[r2SCAN+rVV10] aniline adsorbed on fluorinated bixbyite Y2O3(111), with 3.1 bridging F per nm², molecularly adsorbed at 0.52 per nm² (remark: not checked against measurements): adsorption energy (negative if bound) = -1.78 eV
[r2SCAN+rVV10//rev-vdW-DF2] SiI3CH3 adspecies on the Si termination of Mo3Si(110) (remark: the same calculation in rev-vdW-DF2 missed its lab check): adsorption energy (negative if bound) = -2.09 eV, formation energy (against CH4(g), SiH4(g), HI(g) and H2(g)) = -4.12 eV
[RPBE-D3//r2SCAN+rVV10] octafluorocyclobutane adsorbed on hydroxylated anatase TiO2(001), with 4.7 terminal OH per nm², coverage 0.78 per nm², intact (remark: not checked against measurements; the real surface's reconstruction is left out): adsorption energy (negative if bound) = -0.28 eV
[rev-vdW-DF2] Al(N(CH3)2)3 adsorbed on Al/Ir-terminated IrAl(110) (remark: this method missed its lab check): adsorption energy (negative if bound) = -2.97 eV, formation energy (against Al(s), CH4(g), NH3(g) and H2(g)) = 2.00 eV
[rev-vdW-DF2//r2SCAN+rVV10] EtSH adsorbed on amorphous HfO2 with 6.7 OH per nm², molecularly adsorbed at 0.84 per nm² (remark: not checked against measurements; one small patch, and a learned potential made the glass): adsorption energy (negative if bound) = -0.81 eV
[rev-vdW-DF2] HfF4 adsorbate on the clean (111) surface of copper, molecularly adsorbed at 1.14 per nm² (remark: the same calculation in r2SCAN+rVV10 missed its lab check): adsorption energy (negative if bound) = -0.27 eV
[RPBE-D3//r2SCAN+rVV10] Ge2H6 adsorbed on α-cristobalite SiO2(101) with 4.9 single silanols per nm², coverage 0.61 per nm², intact (remark: the same calculation in r2SCAN+rVV10 missed its lab check): adsorption energy (negative if bound) = -0.31 eV
[r2SCAN+rVV10//rev-vdW-DF2] H2 adsorbed on N(CH3)2-precovered Mo(110) with 4.5 N(CH3)2 per nm², slab area 1.12 × 10⁻¹⁴ cm² per cell (remark: the same calculation in rev-vdW-DF2 missed its lab check on clean surfaces; it may split as it lands): adsorption energy (negative if bound) = -0.05 eV
[RPBE//rev-vdW-DF2] Al(N(CH3)2)Cl2 fragment on the aluminum-terminated Al3Ti(110) surface (remark: the same calculation in rev-vdW-DF2 missed its lab check): adsorption energy (negative if bound) = -1.29 eV, formation energy (against Al(s), CH4(g), NH3(g), HCl(g) and H2(g)) = -1.27 eV
[rev-vdW-DF2//r2SCAN+rVV10] TiCl4(ads) on a-InGaZnO4, OH site density 6.9 /nm², molecularly adsorbed at 0.86 per nm² (remark: not checked against measurements; one small patch, and a learned potential made the glass; the surface is metastable, as it has a lower form; a bond of the surface opens): adsorption energy (negative if bound) = -1.92 eV
[RPA+rSE@PBEsol//r2SCAN+rVV10] HfCl4 adsorbed on Si(100)-(2×1), with one Br on each dimer atom, coverage 0.85 per nm², intact (remark: not checked against measurements): adsorption energy (negative if bound) = -0.37 eV
[HSE06-D3//r2SCAN+rVV10] GaEt3 adsorbed on hydroxylated wurtzite ZnO(10-10), with 3.0 terminal OH, 3.0 bridging OH and 3.0 H2O per nm², molecularly adsorbed at 0.75 per nm² (remark: not checked against measurements): adsorption energy (negative if bound) = -1.18 eV
[rev-vdW-DF2//r2SCAN+rVV10] EtNH2 adsorbed on a free monolayer of MoS2, molecularly adsorbed at 0.72 per nm² (remark: not checked against measurements): adsorption energy (negative if bound) = -0.32 eV
[RPA+rSE@PBEsol//r2SCAN+rVV10] TiCl4 on the bare, symmetric-dimer (2×1)-reconstructed diamond(100) surface, molecularly adsorbed at 0.99 per nm² (remark: not checked against measurements; partly dissociated, with a bond stretched by over 18%): adsorption energy (negative if bound) = -1.28 eV
[ωB97M-V//r2SCAN+rVV10] Y(EtCp)3 adsorbed on hydroxylated α-Al2O3(0001), with 15.3 bridging OH per nm², coverage 0.73 per nm², intact (remark: not checked against measurements): adsorption energy (negative if bound) = -1.23 eV
[ωB97M-V//r2SCAN+rVV10] SF6 on an initially clean (110) surface of InP, molecularly adsorbed at 0.68 per nm² (remark: the same calculation in r2SCAN+rVV10 missed its lab check; at best metastable, as a reacted form is lower in r2SCAN+rVV10): adsorption energy (negative if bound) = -0.32 eV